Simulation summary

Within r²SCAN, VRu₂Rh₅ (Fmm2) is found to have a density of electronic states at ε_F of 1.06 per eV per atom.

Within r²SCAN+rVV10, C₄H₆N₄O₂ (Cmcm) is found to have a mean Bader basin volume V_Bader of C of 5.0 Å3, a mean Bader basin volume V_Bader of H of 3.5 Å3, a mean Bader basin volume V_Bader of O of 16.9 Å3 and a mean Bader basin volume V_Bader of N of 13.9 Å3.